Simulation summary

| Crystal | System | Functional | Remark | Shortest bond from adsorbate Al to surface Ti [Å] |
|---|---|---|---|---|
| AlMe2(OiPr) adsorbed on bare TiN(111), ending in Ti | adsorbed as the whole molecule, 1.08 per square nanometre | vdW-DF2 | the program warned about an electronic state; may include a change of the slab's magnetic state; at best metastable, as a reacted form is lower in r2SCAN+rVV10 | 2.68 |